Computed values

a-Al2O3 surface, no adsorbates, reaction Al* + SiF4(g) → [1 Si in Al's place, with 1 F adsorbed]* + AlF3(g) at a top Al atom (originally bonded to 3 O), A = 1.11 nm² per surface cell; r2SCAN+rVV10 (remark: not checked against measurements; one patch of a glass that a learned potential made); reaction energy of the conversion -0.34 eV
MgF2 (110), reaction Mg* + F* + H2(g) → MgH* + HF(g) at a top Mg atom (originally bonded to 5 F), A = 1.58 nm² per surface cell; RPBE//r2SCAN+rVV10 (remark: not checked against measurements; a state may be metastable); reaction energy of the ligand's uptake 2.17 eV
InGaZnO4 [P2/m], W on In's site, with its cations ordered, on the In site with 6 O neighbours at a mean 2.19 Å, net spin 1 μB at charge +2 and 2 μB at charge +1; HSE06 (remark: such values missed their lab check); relaxation energy (charge +2, from the geometry of charge +1) 0.93 eV; Huang Rhys factor (charge +2, from the geometry of charge +1) 20; effective phonon energy (charge +2, along the +2/+1 configuration coordinate) 42 meV; effective phonon energy (charge +1, along the +2/+1 configuration coordinate) 41 meV; emission width at 0 K (hole capture at charge +1) 0.49 eV
anatase TiO2:Zn,W (1 Zn and 1 W at Ti sites, 8-formula-unit cell), minimum-energy configuration among those examined, at zero applied stress; LDA (remark: the same calculation in r2SCAN+rVV10 missed its lab check; these methods wrongly put other TiO2 phases below rutile); energy relative to the rutile phase -27.8 meV per formula unit
cubic Ta [#229], freestanding (111) thin film (t = 0.67 nm), 7-atomic-layer film with current flowing along [1-21] at 300 K; PBEsol on rescaled r2SCAN geometries (remark: not checked against measurements; functionals differ widely on its moments); ballistic conductance per width 5.81 G₀/nm; ballistic conductance per cross-sectional area 0.679 ×10¹⁵ S/m²; ratio to the bulk's ballistic conductance per area 0.376; ratio to the bulk's conductivity (at the same constant relaxation time) 0.178
tetragonal polymorph of ZrO2 (P42/nmc) with germanium replacing 6.25% of the host cations, film constrained in plane to the (001) net of the polar phase, biaxially strained by +1%, own lowest-energy orientation, alloy modeled by one Zr30Ge2O64 SQS; LDA (remark: not checked against measurements; the tetragonal cell is distorted, and is tetragonal only on average); shortest edge of the pseudocubic cell 4.999 Å; middle edge of the pseudocubic cell 5.048 Å; longest edge of the pseudocubic cell 5.280 Å
surface reaction Si2H6* + Cl* → SiH3SiH2* + HCl* on the Si-terminated (112) surface of tetragonal MoSi2; r2SCAN+rVV10//rev-vdW-DF2 (remark: the same calculation in rev-vdW-DF2 missed its lab check); activation barrier from the separately adsorbed reactants 1.50 eV
amorphous TiO2 with 4.1 OH per 100 Å² of surface, reaction O-H* + HfCl4 → O-HfCl3* + HCl at a full inhibitor layer of ethanol (bound by EtOH + OH* → C2H5O* + H2O; 4.1 per nm²), less one molecule per cell,, supercell area 1.46 nm², p_gas = 10 Pa; transition-state theory on ωB97M-V//r2SCAN+rVV10 (remark: not checked against measurements; from a constrained structure, not a true saddle; one patch of a glass that a learned potential made; the products lie above the transition state; with estimated vibrations); log10 of the net rate per site in s⁻¹, ignoring competing reactions (150 °C) -1.0; log10 of the net rate per site in s⁻¹, ignoring competing reactions (250 °C) 2.2; log10 of the net rate per site in s⁻¹, ignoring competing reactions (350 °C) 3.9
monoclinic YAl3N4 [#8], Ru_i, atomically ordered alloy; r2SCAN (remark: a lower state may be missing; the spin is unsure); unpaired electrons (charge 0) 2; unpaired electrons (charge -1) 1; unpaired electrons (charge -2) 0.0; local moment on the Ru atom (charge 0, in its PAW sphere) 1.51 μB; local moment on the Ru atom (charge -1, in its PAW sphere) 0.85 μB
Mg-doped wurtzite ZnO with Mg on 66.7% of cation sites, (0001) thin film under 0% biaxial strain, one quasirandom Mg32Zn16O48 supercell, monodomain state; r2SCAN (remark: not checked against measurements); elastic constant C11 205 GPa; elastic constant C12 111 GPa; elastic constant C13 100 GPa; elastic constant C33 167 GPa; elastic constant C44 52 GPa
amorphous Al2O3 on bixbyite In2O3(001), O vacancy with added 2 F (charge 0; 0.8 Å into the amorphous Al2O3 from the interface; nearest its centre are F at 0.9 Å, Al at 1.7 Å and F at 1.8 Å) in a stack; PBEsol on HSE06 geometries (remark: atoms' shifts narrowly missed their lab check; one small model of the interface; includes a wider rearrangement of the stack); initial-state Al 2p binding-energy shift caused by the defect (one atom 1.7 Å from the defect's centre) 0.30 eV; initial-state O 1s binding-energy shift caused by the defect (one atom 2.3 Å from the defect's centre) 0.23 eV; initial-state In 3d binding-energy shift caused by the defect (one atom 2.5 Å from the defect's centre) 0.32 eV; initial-state O 1s binding-energy shift caused by the defect (one atom 2.7 Å from the defect's centre) 0.16 eV; initial-state O 1s binding-energy shift caused by the defect (one atom 2.8 Å from the defect's centre, the lower in value of 2 sorts there) -0.31 eV; initial-state O 1s binding-energy shift caused by the defect (one atom 2.8 Å from the defect's centre, the higher in value of 2 sorts there) 0.00 eV
O-substituted β-Si3N4(10-10) (initially bare, 2 N → 3 O per site, 2.3 sites/nm²), A = 1.32 nm² per surface cell; r2SCAN+rVV10 (remark: a rebuilt layer, which a real surface needn't reach; from a provisional projection); mean O-Si ICOHP (added O bonded to 2 Si) -8.27 eV; mean O-Si bond order ICOBI (added O bonded to 2 Si) 0.73
O at the Rh(111)/TiN(111) coincidence interface with Ti-terminated TiN, energetically preferred site, 1.00 nm² of interface per solute atom, 16:13 surface cells matched at 13.9°, mismatch strain of -0.4% and -0.4% taken up by TiN; r2SCAN (remark: an idealized interface, with no sites tried inside the TiN); shortest O-Ti distance from the solute 1.97 Å; shortest O-Rh distance from the solute 2.24 Å; shortest O-N distance from the solute 2.63 Å; Bader charge of the O solute -1.19 e; Voronoi volume of the O solute 9.5 Å³
the gas-phase dissociative ionization e⁻ + TiFCl3 → TiFCl2⁺ + Cl + 2 e⁻; ωB97M-V//ωB97X-D3(BJ) (remark: not checked against measurements); thermochemical threshold energy at 0 K 12.97 eV
gas-phase reaction Hf(NMe2)3(OEt) → Hf(NMe2)3(OH) + C2H4; ωB97M(2)//PBE0-D3(BJ) (remark: not checked against measurements); reaction enthalpy at 298 K 65.4 kJ/mol
O vacancy near the interface of SiO2 on the polar faces of 4H-SiC, 0.9 Å into the amorphous SiO2 from interface 1, the Si face, (0001), of 4H-SiC against SiO2, total charge 0, reaction: Si-Si + H2O → Si-OH + H-Si; HISS (remark: one path at one site in one model; the bonds that change differ from those named; an end point may not be fully relaxed; more than one step, with one saddle converged; not checked against measurements); energy of the transition state relative to the neutral site alone and H2O in the gas 1.86 eV